DFT results

We ran HSE06 ΔSCF on r2SCAN geometries on the nearest metal to an H on metal at an O vacancy holding two H (charge 0) in a-InZnO (In:Zn = 1:2) (remark: not checked against measurements; a learned potential made the glass; some sites include a lasting rearrangement of the glass) and found that its mean shift in Zn 2p core-electron binding energy (ΔCEBE) across 13 sites where the atom is zinc, measured from that element's average in the defect-free film is 0.14 eV, its min. ΔBE(Zn 2p) (13 Zn sites, vs. mean Zn BE of the defect-free film) is -0.29 eV, its Zn 2p core-level binding energy shift relative to the Zn average in the defect-free film (maximum over 13 sites where the atom is Zn) is 0.76 eV, its dispersion (1 s.d.) of zinc 2p core-level shifts among the 13 such sites occupied by zinc is 0.25 eV, its Zn 2p core-level binding energy shift relative to the Zn average in the defect-free film, averaged over the 9 sites bonded to 3 O and 1 H is 0.21 eV and its Zn 2p core-level binding energy shift relative to the Zn average in the defect-free film, averaged over the 3 sites bonded to 4 O and 1 H is 0.08 eV.
When a nearest-neighbor V_{N}–Ge_{Ga} pair in wurtzite GaN (net spin moment: 1 μB for charge +1, 0 μB for charge 0) is calculated with HSE06, the charge-state transition level (+/0) referenced to the VBM is 2.47 eV and the charge-state transition level (+/0) under the CBM is 0.74 eV.
When a nearest-neighbor Hf_{Zr}–C_{O} pair in monoclinic O2Zr (space group No. 14) (charge +1, spin 1/2, on the O site with 3 Zr at a mean 2.09 Å, about C1 symmetry, nucleus: Zr with 7 O at 2.07 to 2.25 Å, 3.06 Å from the atom with the most spin) is calculated with r2SCAN on HSE06 geometries (remark: the isotropic part lacks core polarization; in a test radical the isotropic part was over 25% off the all-electron value), the Zr-91 spin-dipolar hyperfine constant A_dip (A∥ = A_iso + 2A_dip) is -1.06 MHz.
We ran r2SCAN+rVV10 on an MFM capacitor at V = 0 (film: Pca21 ZrO2 (001), both electrodes: TiN (111) with Ti termination) (8 cation planes thick, rock-salt TiN strained to fit the film, abrupt single-domain model, polarization counted from cubic fluorite, polarized from bottom to top, with one O moved from the film's outermost layer into the electrode at the top interface, one per 80 Å², neutral cell) (remark: this method missed its lab check; an electrode reconstructed; the defect may be spread over several sites) and found that its energy to transfer that O atom into the electrode is -0.40 eV.
When a C atom (in C2H6N; bonded to 3 H and N; one of 2 alike) of the adsorbed product of the step Ta(NMe2)5 → Ta(NMe2)4* + NMe2* on clean Ir(111) surface (adsorption density 0.98 nm⁻²) is calculated with RPBE ΔSCF on r2SCAN+rVV10 geometries (remark: not checked against measurements; the product may have lower forms), the C 1s binding energy plus the adsorbate-free surface's work function, minus the 1s binding energy of C bonded to 3 H and N in gas-phase Ta(NMe2)5 is -0.32 eV.
We ran LAK on r2SCAN geometries on an O atom (of a hydroxyl; neighbours Zn at 1.98 Å (which has 4 O), In at 2.17 Å (6 O); H at 0.968 Å; 0.97 Å from the defect) at interstitial H (charge -1; as a hydroxyl; nearest metals Zn at 2.4 Å, In at 2.7 Å, In at 3.1 Å, Ga at 3.1 Å and Ga at 3.2 Å) in In-Ga-Zn oxide (amorphous, 4:1:1 metal atomic ratio) (remark: such values missed their lab check; a learned potential made the glass; it may ionize in a larger cell; metals trap two of the electrons, and in HSE06 such forms are almost never as stable as charge +1; includes a lasting rearrangement of the glass; the sign means little, as η is near 1) and found that its ¹⁷O quadrupolar coupling constant C_Q is -6.76 MHz and its η (EFG) is 0.76.
When the elementary step Mo(acac)3* → Mo(CH3C(O)CC(CH3)O)(acac)2* + H* on Mo(110) with 1.1 acac nm⁻² preadsorbed (1.75 nm² cell, acac: acetylacetonate) is calculated with optB88-vdW//rev-vdW-DF2 (remark: the same calculation in rev-vdW-DF2 missed its lab check on clean surfaces' barriers; the layer rearranges into a higher form than its reference, and a lower one may exist; the search may have missed a lower arrangement of the layer), the forward activation barrier from the adsorbed reactant is 0.39 eV, the energy of the activated complex relative to the reactant in the gas phase is -5.49 eV and the difference in gas-referenced transition-state energy between the covered and clean surfaces (covered − clean) is 0.36 eV.
When interstitial Pt in cubic BAs (space group F-43m) (with the pure elements as reservoirs) is calculated with rev-vdW-DF2 with HSE06 band edges (remark: a lower state may be missing; not checked against measurements), the formation energy with the Fermi level at midgap is 5.48 eV and the equilibrium charge state for a mid-gap Fermi level is 0.00 e.
When a Zn atom (bonded to 4 O at 1.96 to 2.03 Å) in In-Ga-Zn oxide (amorphous, 2:3:1 metal atomic ratio) (pristine structure from quench run 3) is calculated with r2SCAN (remark: such values missed their lab check; a learned potential made the glass; the sign means little, as η is near 1), the ⁶⁷Zn quadrupole coupling C_Q (eQV_zz/h) is -11.9 MHz and the η (EFG) is 0.93.
When substitutional defect Os_Pt in an unsupported 1T-PtS2 sheet one monolayer thick is calculated with r2SCAN+rVV10 (remark: such values missed their lab check), the charge-state transition level (-/2-) referenced to the VBM is 2.73 eV, the charge-state transition level (-/2-) under the CBM is -0.67 eV and the defect level ε(-1/-2) with respect to the vacuum level is -3.95 eV.
We ran PBEsol on ruthenium substituted for silicon at the (101) twin boundary in MnP-structured NiSi (solute coverage of 0.99 nm⁻²) (remark: not checked against measurements; a lower structure may exist) and found that its segregation energy at the most favourable site relative to the corresponding bulk NiSi site, negative if bound is -1.16 eV.
We ran r2SCAN+rVV10 on a (001)-oriented ferroelectric PbTiO3 film (P4mm) sandwiched between short-circuited cobalt-terminated CoAl(001) electrodes (16 cation planes thick, ending in TiO2 below and PbO above, CsCl-type CoAl strained to fit the film, abrupt single-domain model, polarized away from the top interface, planes counted from the interface that the polarization points away from) (remark: not checked against measurements) and found that its mean net Bader charge on the cations of cation layer 1 is 1.35 e, its mean net Bader charge on the cations of cation layer 2 is 2.30 e, its mean net Bader charge on the cations of cation layer 3 is 1.43 e, its mean net Bader charge on the cations of cation layer 4 is 2.30 e, its mean net Bader charge on the cations of cation layer 5 is 1.43 e and its mean net Bader charge on the cations of cation layer 6 is 2.30 e.
When the reaction Si-C + HCl → Si-Cl + H-C of one molecule with one Si-C bond in a-SiOCN (11 at.% H, Si40O40N18C10H14 supercell) (attack at Si with 2 O and 2 C nearest neighbors, breaking a typical 2.02 Å bond to C, which has 4 Si neighbors and bond angles of 100°, 110° and 122° with that bond) is calculated with r2SCAN+rVV10 (remark: the glass is a bond-switching model; other bonds change too), the ΔE_ZPE for the reaction (starting from the free gas and the empty glass) is 0.16 eV.
When the reaction Hf(C2H5)* + F* + Zn(C2H5)2(g) → Hf(C2H5)2* + ZnF(C2H5)(g) at a top Hf atom (originally bonded to 6 F) on HfF4 (-111) (simulation cell with a 1.78 nm² cross-section parallel to the surface) is calculated with ωB97M-V//r2SCAN+rVV10 (remark: not checked against measurements), the reaction energy of ligand uptake is 1.13 eV.
We ran PBEsol on randomly distributed O interstitials in RhSi (space group No. 62) (N_defects/N_sites = 12.0/100) (remark: a cell changed shape, which a film might not allow) and found that its closest O···O contact is 2.34 Å, its minimum O–Rh nearest-neighbor distance is 2.02 Å, its minimum O–Si nearest-neighbor distance is 1.66 Å, its closest Rh···Rh contact is 2.61 Å, its minimum Rh–Si nearest-neighbor distance is 2.23 Å and its closest Si···Si contact is 2.57 Å.
When the aqueous reaction of HF with the Si model cluster Si(OH)3-Si(OH)3 that cleaves its Si–Si bond (associative pathway, 3 additional explicit waters, etchant concentration 1 mol/L) is calculated with LC-ωPBE-D3(BJ)/SMD//B3LYP-D4 (remark: this method missed its lab check), the ΔG of the product complex vs. separated reactants (25 °C) is -117.7 kJ/mol.
When a nearest-neighbor V_{Ga}–In_{Ga} pair in monoclinic Ga2O3 (charge -1, spin 1, on the Ga site with 4 O at a mean 1.84 Å and the Ga site with 6 O at a mean 2.00 Å, about Cs symmetry, nucleus: O with 4 Ga at 1.87 to 2.10 Å, 9.73 Å from the atom with the most spin, mean of 2 alike) is calculated with r2SCAN on HSE06 geometries, the ¹⁷O quadrupolar coupling constant C_Q is -2.15 MHz and the integrated spin magnetization in the atom's Voronoi volume is 0.032 electrons.
We ran r2SCAN+rVV10 on the band of the bend of OH bonded to Si (mixed with the Si-O stretch of OH bonded to Si; 2 modes per cell) at the reacting site before the step O-SiMe3* + ZnEt2 → O-ZnEt* + SiMe3Et (earlier: SiMe3(NMe2) binds at O-H and loses NMe2 as HNMe2) on α-cristobalite SiO2(101) with a single-silanol density of 4.9 nm⁻² (cell covering 1.6 square nanometres) (remark: such values missed their lab check in r2SCAN+rVV10) and found that its harmonic frequency ω of the band's lowest-frequency mode is 889 cm⁻¹, its maximum harmonic wavenumber among the band's modes is 902 cm⁻¹, its harmonic wavenumber for polarization perpendicular to the surface is 902 cm⁻¹ and its harmonic IR band position for light polarized parallel to the surface is 897 cm⁻¹.
We ran rev-vdW-DF2 on r2SCAN+rVV10 geometries on the reaction Ge-O + CH3OH → Ge-OCH3 + H-O of one molecule with one Ge-O bond in amorphous-phase GeO2 (for the bond with the lowest-lying transition state identified) (remark: barely checked against measurements; a learned potential made the glass; probably about 0.2 eV too low, to judge by coupled cluster on molecules; the attacked bond doesn't fully break) and found that its ΔE‡ relative to the molecule's lowest minimum beside the bond is 0.47 eV.
When a polar Pca2_1 HfO2(001) slab between the (110) faces of two tungsten electrodes shorted together (8 cation planes thick, bcc W strained to fit the film, abrupt single-domain model, polarization counted from cubic fluorite, with 1/2 N added for each outermost cation at its top interface, polarized away from the top interface, at the interface that the polarization points away from) is calculated with r2SCAN+rVV10 (remark: not checked against measurements), the max. height of film O above the film's terminating cation layer is 1.60 Å.
We ran HSE06 on a nearest-neighbor W_{Hf}–Ca_{Hf} pair in m-HfO2 (charge -2, spin 1, about C1 symmetry, nucleus: Ca with 7 O at 2.20 to 2.42 Å, part of the defect, 3.29 Å from the atom with the most spin) and found that its C_Q(⁴³Ca) is -1.87 MHz, its quadrupole asymmetry parameter is 0.39, its integrated spin magnetization in the atom's Voronoi volume is 0.001 electrons and its atomic s spin population ρ_s (PAW sphere) is 0.001 electrons.
When the reaction Rh(CH2CHCHCH)* → Rh* + CH2CHCHCH* on Rh(100) is calculated with RPBE//rev-vdW-DF2, the forward activation barrier from the adsorbed reactant is 0.44 eV.
We ran r2SCAN with a full core hole on an O atom (of a hydroxyl; neighbours Ga at 1.88 Å (which has 4 O), Zn at 1.98 Å (4 O), Zn at 2.24 Å (5 O); H at 1.003 Å; 1.0 Å from the defect) at interstitial H (charge +1; as a hydroxyl; nearest metals Ga at 2.4 Å, Zn at 2.5 Å, Zn at 2.5 Å, Zn at 2.6 Å and Zn at 2.8 Å) in amorphous Ga-Zn oxide (Ga:Zn = 1:2) (1 eV broadening, energy scale calibrated to ZnO's measured peak) (remark: such values missed their lab check; a learned potential made the glass; includes a lasting rearrangement of the glass) and found that its onset energy of the oxygen K-edge NEXAFS spectrum at the 0.25 Mb level is 534.27 eV, its intensity-weighted mean energy of the O K-edge absorption (528–548 eV) is 539.64 eV, its O K-edge XAS peak position (1st of 2 peaks) is 537.1 eV and its O K-edge absorption peak energy (2nd of 2 peaks) is 539.5 eV.
When an adsorbed W monomer on Al(111) stretched biaxially by 3% is calculated with r2SCAN+rVV10 (remark: this method missed its lab check on metal adatoms; functionals disagree on its spin), the E_ads (vs. isolated atom, negative = bound) is -4.151 eV.
We ran optB86b-vdW on r2SCAN geometries on vacancy-mediated migration of Ca in N3Nb4 (space group No. 139) (substitutional on the Nb site, paired with a Nb vacancy, chemical potentials limited by the elemental phases or spontaneous vacancy formation, competing compounds neglected) (remark: the same calculation in r2SCAN missed its lab check; diffusion in real samples may be far faster) and found that its diffusion activation energy at the equilibrium vacancy concentration under Nb-rich conditions is 5.39 eV and its diffusion activation energy at the equilibrium vacancy concentration under N-rich conditions is 3.38 eV.
When a C atom (in C2H6In; bonded to 3 H and In; one of 2 alike) of the adsorbed product of the step O-H* + InMe3 → O-InMe2* + CH4 on hydroxylated hexagonal La2O3(0001), with 10.0 OH per nm² (coverage 0.83 per nm²) is calculated with PBEsol ΔSCF on r2SCAN+rVV10 geometries (remark: its lab check passed, but had no case like this; one of several forms of this termination; the surface is metastable, as it has a lower form; the product may have lower forms; a little less sure, as it converged slowly), the BE(C 1s) relative to E_vac of the surface prior to adsorption (single-line experimental calibration) is 288.05 eV.
We ran rev-vdW-DF2 on adsorbed Si3H8 on the silicon-terminated (111) surface of C54-phase TiSi2 already bearing 5.9 iodine adatoms per square nanometer (1.36 nm² of surface per periodic cell) (remark: this method missed its lab check on clean surfaces; it may split as it lands; an adsorbed state may be short-lived; the layer has a lower arrangement that the search missed; it binds differently on the clean surface) and found that its change in adsorption energy relative to the clean surface (positive = weaker binding) is 0.30 eV.
When Hf0.5Zr0.5O2 + 12.5 at.% Ti (cation basis), orthorhombic Pbca, antipolar (Hf14Zr14Ti4O64 SQS supercell, one configuration, matched to the polar phase's (001) plane at -2% biaxial strain, own lowest-energy orientation) is calculated with PBEsol (remark: not checked against measurements), the shortest edge length of the pseudo-cubic unit cell is 4.892 Å, the second-longest pseudocubic lattice parameter is 5.121 Å and the longest pseudocubic lattice constant is 5.200 Å.
We ran r2SCAN on an In atom (bonded to 6 O at 2.08 to 2.33 Å) in In2O3 with an amorphous structure (pristine structure from quench run 6) (remark: such values missed their lab check, which had only other elements; a learned potential made the glass) and found that its ¹¹⁵In C_Q is -198 MHz and its η (EFG) is 0.85.
We ran r2SCAN+rVV10 on the band of the rock of SiH3 bonded to Si (mixed with the motion of the slab's own bonds; 4 modes per cell) at the reacting site after the step Si2H6(g) → SiH3* + SiH3* (at two neighbouring top atoms (bare Si and bare Si)) on otherwise H-terminated Si(111) (cell covering 1.2 square nanometres) (remark: the product may have lower forms) and found that its intensity-weighted mean harmonic frequency is 519 cm⁻¹ and its harmonic freq. (deuterated, H → D) is 419 cm⁻¹.
When a regular Si-N bond near the interface of Si3N4 on the polar faces of Al0.25Ga0.75N (1.1 Å into the amorphous Si3N4 from interface 2, the N face, (000-1), of Al0.25Ga0.75N against Si3N4, total charge 0, reaction: Si-N + H2 → Si-H + H-N) is calculated with HISS (remark: one path at one site in one model; the bonds that change differ from those named; not checked against measurements), the activation barrier in the forward direction is 2.33 eV, the barrier height for the reverse reaction is 2.44 eV and the energy of the final state relative to the initial state is -0.11 eV.
We ran PBEsol ΔSCF on r2SCAN+rVV10 geometries on an F atom (bonded to Ga of the surface) of the adsorbed product of the step WF6 → WF5* + F* on bare GaAs(110) (coverage 0.74 per nm²) (remark: not checked against measurements; the product may have lower forms; less sure, as electrons probably drifted into a level that the hole pulls down) and found that its F 1s binding energy minus that of F bonded to W in gaseous WF6 is -5.16 eV.